When Cu$_8$Ag in I4/mmm, No. 139 (biaxially strained by +1.6% in the (001) plane) is calculated with GGA-PBEsol, the ⟨σ$_∥$⟩ (tension positive) is 1.584 GPa.

We ran GGA-PBEsol on SnInAg$_{10}$ in C2/m, No. 12 (biaxially strained by -3% in the (001) plane) and found that its ⟨σ$_∥$⟩ (tension positive) is -2.278 GPa.